Calculated properties

PBEsol on HSE06 geometries predicts that the F–H complex (F_O–H_i) in baddeleyite (zirconium oxide) (charge +1, spin 1/2, on the O site with 3 Zr at a mean 2.09 Å, about C1 symmetry, nucleus: O with 4 Zr at 2.17 to 2.25 Å, 2.21 Å from the atom with the most spin) (remark: this charge is never the stable one) has a Fermi contact hyperfine coupling a_iso of ¹⁷O of 0.13 MHz, an axial component of the ¹⁷O hyperfine tensor, (A∥ − A_iso)/2 of -2.83 MHz, a ¹⁷O CQ of -0.74 MHz and a Voronoi spin population of the atom of 0.037 electrons.

ωB97M-V//r²SCAN+rVV10 with a CCSD(T) cluster correction gives the reaction N-H* + Ge2H6 → N-GeH2(GeH3)* + H2 on NH2/OH/NH-terminated amorphous Si2N2O (1.7, 3.4 and 3.4 groups/nm², respectively) (1.18 nm² cell) (remark: not checked against measurements; its edge-sharing tetrahedra may be unusually reactive; one patch of a glass that a learned potential made; the slab has a lower form) a reaction energy to the adsorbed products, relative to the separated reactants of -0.08 eV and an overall reaction energy, separated reactants to separated products of -0.08 eV.

HSE06 ΔSCF on r²SCAN+rVV10 geometries gives a C atom (in C12H31MoN4; bonded to N and 3 C; C-N 1.44 Å, C-C 1.54 Å) of the adsorbed product of the step O-H* + Mo(NtBu)2(NMe2)2 → O-Mo(NtBu)(NHtBu)(NMe2)2* on (101) surface of α-cristobalite SiO2 with a single-silanol density of 4.9 nm⁻² (coverage 0.61 per nm²) (remark: not checked against measurements; the product may have lower forms) a core-level C 1s binding-energy shift (relative to C bonded to N and 3 C in gaseous Mo(NtBu)2(NMe2)2) of 1.06 eV.

ωB97M-V/C-PCM//B3LYP-D4 with no outer waters and a literature proton hydration energy predicts that [Fe(C2H5NO2)(OH)(H2O)4]²⁺ = [Fe(C2H4NO2)(OH)(H2O)3]⁺ + H2O + H⁺ (aqueous) (ligand, in any protonation state: glycinate) (remark: the same calculation in ωB97M-V/SMD missed its lab check) has a pK_a at 25 °C of -3.5.

r2SCAN predicts that Si on N's site in wurtzite InN [P63mc] has a Bader charge on Si for defect charge state q = +4 of 2.42 e.

LAK on r²SCAN geometries predicts that an O atom (bonded to 2 In, 1 Ga and 1 Zn; 2.95 Å from the defect) at an O vacancy holding one H (charge +1; as H on metal; the missing O was bonded to 1 In, 1 Ga and 1 Zn; nearest metals Ga at 1.7 Å, Zn at 2.1 Å, In at 2.3 Å, Zn at 2.8 Å and Zn at 3.0 Å) in InGaZnO4 in the amorphous phase (remark: such values missed their lab check; a learned potential made the glass) has an electric quadrupole coupling constant C_Q of the O-17 nucleus of 3.22 MHz.

PBEsol gives substitutional In on the Be site (In_Be) in bromellite (beryllia) (charge -1) (remark: from a small supercell, whose images affect the defect strongly) an In-O bond length (3 nearest O atoms) of 2.11 Å, a spring constant along the In–O axis for each of the 3 nearest O atoms of 10.8 eV/Å², an In–O distance (4th nearest O atom) of 2.32 Å and a spring constant along the line from indium to the 4th closest oxygen atom of 5.0 eV/Å².

ωB97M-V/SMD//B3LYP-D4 with 12 explicit outer waters gives [Ce(HO2)(H2O)7]3+ + HO2- = [Ce(HO2)2(H2O)5]2+ + 2 H2O (aqueous) (ligand, in any protonation state: peroxide) (remark: this method missed its lab check; the method's mean absolute error on like measurements is 1.8 log units) a log10 of the association constant at 25 °C of 11.0 and a standard Gibbs free energy of reaction at 25 °C of -62.6 kJ/mol.

r²SCAN + SOC predicts that HfOsP (hafnium osmium phosphide) [P-62m] (r2SCAN structure) has a specific Sharvin conductance, (0001) plane of 0.594 ×10¹⁵ S/m², a specific Sharvin conductance, (10-10) plane of 0.249 ×10¹⁵ S/m², a specific Sharvin conductance, (11-20) plane of 0.243 ×10¹⁵ S/m² and a specific Sharvin conductance, (10-11) plane of 0.517 ×10¹⁵ S/m².

rev-vdW-DF2//PBE0-D3(BJ) gives the gas-phase reaction Al(CH3)F2 → AlF + CH3F (remark: not checked against measurements) an enthalpy of reaction at 298 K of 313.4 kJ/mol.

LDA on r²SCAN+rVV10 geometries gives a free-standing (001) slab of polar orthorhombic (Pca21) HfO2 with 6 cation layers (polar axis c, 1×2 cell, with 2 × (OH⁻ added on the positive face and H⁺ added on the negative face), doped with 1 La for Hf and 1 F for O per 52 Å² cell, dopants in the outermost cation layer at the polarization's positive face) (remark: not checked against measurements) a solution energy (taking up hexagonal La2O3 and HF and giving off monoclinic HfO2 and H2O) of -2.382 eV per La.

RPBE//r²SCAN+rVV10 predicts that the removal of one surface atom as CF4(g) on F-covered diamond(100) at 11.9 F atoms/nm², starting from the clean (2×1) symmetric-dimer surface (1.01 nm² cell) (remark: not checked against measurements; an upper bound; r2SCAN+rVV10's magnetism here may be an artefact) has an energy cost of removal at the easiest site found, with any ligands abstracted from the surface of 5.93 eV.

harmonic transition-state theory on r²SCAN+rVV10//rev-vdW-DF2 gives the reaction Ru(EtCp)(dmpd)* → Ru(CH3C(CH)CHC(CH2)CH3)(EtCp)* + H* on Ru(0001) precovered with 7.5 NH per nm² (1.59 nm² cell, dmpd: 2,4-dimethylpentadienyl) (remark: the same calculation in rev-vdW-DF2 missed its lab check on clean surfaces' barriers; any barrier to entering the layer is left out; may be too fast, as any rise to the separated fragments isn't counted) a decadic logarithm of the reactive sticking coefficient at 300 °C in the absence of blocking by the layer of 0.0.

r²SCAN+rVV10 predicts that the etch step (*Ge)2(*SiH)SiH + H2O2(g) → (*Ge)(*SiH)SiH(OH) + *Ge(OH) (H2O2 breaking the Si-Ge back bond; Ge in place of two of the site's Si neighbours) on Si(100)-(2×1), with one H on each dimer atom (1.18 nm² cell) (remark: a structure isn't fully relaxed) has a ZPE(TS) − ZPE(adsorbed state) of -0.09 eV and a ΔZPE of the transition state relative to the separated reactants of -0.05 eV.

harmonic transition-state theory on RPBE//rev-vdW-DF2 gives the elementary step SiHCl3* + * → SiHCl2* + Cl* on NiSi2(111) with Si termination a log₁₀(k_−1/s⁻¹), reverse step, per site with θ = 1 for each reacting adsorbate, T = 300 °C of -1.7 and a log10 of the reactive sticking probability at 300 °C of -13.6.

ωB97M-V/SMD//B3LYP-D4 predicts that Ga-As bond breaking by H2O in the water-solvated Ga(OH)2(H2O)-AsH2 cluster model of GaAs (6 further explicit waters, in pure water, hydrolysis) (remark: this method missed its lab check; the change with temperature is unreliable; the metal has fewer neighbors than in many solids, so may react far more easily than its film; the metal may hold too few waters; ωB97M-V's barriers on metals are below measured ones) has a largest free energy barrier at 80 °C measured from the reactants or any preceding minimum of 84.5 kJ/mol, a log10 of the Eyring rate constant per bond (s⁻¹) in pure water at 80 °C of 0.4, a largest free energy barrier at 160 °C measured from the reactants or any preceding minimum of 102.1 kJ/mol and a log10 of the Eyring rate constant per bond (s⁻¹) in pure water at 160 °C of 0.6.